La2(SO4)3 [C222] / PET-MAD / rise of pressure for each kelvin at fixed volume and 300 K by a learned potential 0.33 MPa/K